Computed values

* cluster of 4 Mo atoms on the clean β-Si3N4(0001) surface, lowest-energy structure lying parallel to the surface: r2SCAN+rVV10 (remark: the surface is metastable, as it has a lower form; the flat form isn't level) min. d(Mo–Mo), intracluster 2.14 Å, nearest-neighbour distance to surface N 2.03 Å, cluster net charge from Bader analysis 3.36 e, sum of the Hirshfeld spin moments of the cluster atoms 0.3 μB, adhesion energy relative to the free cluster frozen in its supported geometry (positive = bound) 15.79 eV
* a 6-atom Mo cluster on TiN(111), with a full layer of O in the places of the next N, lowest flat-lying form: r2SCAN+rVV10 (remark: an idealized termination) min. d(Mo–Mo), intracluster 2.16 Å, nearest-neighbour distance to surface O 2.04 Å, cluster net charge from Bader analysis 2.53 e, sum of the Hirshfeld spin moments of the cluster atoms 0.6 μB, adhesion energy relative to the free cluster frozen in its supported geometry (positive = bound) 8.20 eV
* Mo_6/1T-HfS2 (monolayer), lowest-energy structure lying parallel to the surface: r2SCAN+rVV10 (remark: the program warned about an electronic state; the flat form isn't level) min. d(Mo–Mo), intracluster 2.16 Å, nearest-neighbour distance to surface S 2.32 Å, cluster net charge from Bader analysis 2.15 e, sum of the Hirshfeld spin moments of the cluster atoms 0.1 μB, adhesion energy relative to the free cluster frozen in its supported geometry (positive = bound) 9.34 eV
* Cu(111)-supported Mo4 cluster, lowest-energy structure lying parallel to the surface: r2SCAN+rVV10 min. d(Mo–Mo), intracluster 2.31 Å, nearest-neighbour distance to surface Cu 2.57 Å, cluster net charge from Bader analysis 0.89 e, sum of the Hirshfeld spin moments of the cluster atoms 0.2 μB, adhesion energy relative to the free cluster frozen in its supported geometry (positive = bound) 8.41 eV
* cluster of 4 Mo atoms on the bare (010) surface of α-MoO3, most stable structure that is 3D or stands on the surface: r2SCAN+rVV10 (remark: an atom lies within the surface; the program warned about an electronic state) min. d(Mo–Mo), intracluster 2.36 Å, nearest-neighbour distance to surface O 1.94 Å, cluster net charge from Bader analysis 4.89 e, sum of the Hirshfeld spin moments of the cluster atoms 1.1 μB, adhesion energy relative to the free cluster frozen in its supported geometry (positive = bound) 14.60 eV
* a 5-atom Mo cluster on Ru(0001), with a quarter layer of O in hcp hollows (2×2), lowest heaped or upright form: r2SCAN+rVV10 (remark: the slab's magnetism may be an artefact) min. d(Mo–Mo), intracluster 2.34 Å, nearest-neighbour distance to surface O 2.03 Å, cluster net charge from Bader analysis 2.11 e, sum of the Hirshfeld spin moments of the cluster atoms 0.0 μB, adhesion energy relative to the free cluster frozen in its supported geometry (positive = bound) 12.88 eV
* cluster of 5 Mo atoms on the bare AlN(10-10) surface, most stable structure that is 3D or stands on the surface: r2SCAN+rVV10 min. d(Mo–Mo), intracluster 2.09 Å, nearest-neighbour distance to surface N 2.16 Å, cluster net charge from Bader analysis 0.68 e, sum of the Hirshfeld spin moments of the cluster atoms 0.0 μB, adhesion energy relative to the free cluster frozen in its supported geometry (positive = bound) 8.96 eV
* Mo6 cluster on Mo(110), lowest-energy structure lying parallel to the surface: r2SCAN+rVV10 min. d(Mo–Mo), intracluster 2.49 Å, nearest-neighbour distance to surface Mo 2.47 Å, cluster net charge from Bader analysis -0.57 e, sum of the Hirshfeld spin moments of the cluster atoms 0.0 μB, adhesion energy relative to the free cluster frozen in its supported geometry (positive = bound) 21.17 eV